Formula; Case; Functional; Remark; N↑ − N↓ in the atom's Voronoi cell [electrons]
4H-silicon carbide; Cl–C defect pair (Cl(C)–C(Si)), 4H polytype, charge 0, spin 1/2, on the hexagonal site of C and the quasi-cubic site of Si, about Cs symmetry, nucleus: Si with 3 C at 1.83 Å, 1 Cl at 2.51 Å and 2 Si at 2.64 to 2.65 Å, with the most spin; r2SCAN on HSE06 geometries; -; 0.327
ferroelectric orthorhombic hafnium dioxide; Zr–Ti defect pair (Zr(Hf)–Ti(Hf)), charge -2, spin 1, about C1 symmetry, nucleus: Hf with 7 O at 2.06 to 2.22 Å, 3.45 Å from the atom with the most spin; DD-PBE0 on HSE06 geometries; the electron may be partly the host's own; 0.008